Simulation summary

PBEsol gives a (101̄0) slab of rhombohedral Ru₅Ni (R32) (8.0 Å thin film) a work function of 4.59 eV. PBEsol predicts that a (110) slab of cubic CaScZnGa (F4̄3m) (4.9 Å thin film) has a work function of 2.86 eV. vdW-DF2 gives a (110) slab of tetragonal IrCoGe₂ (P4/mmm) (8.2 Å thin film) a work function of 4.98 eV. MS1 predicts that a (112̄0) slab of hexagonal MnIr₃ (P6̄m2) (8.0 Å thin film) (remark: doubtful) has a work function of 4.74 eV.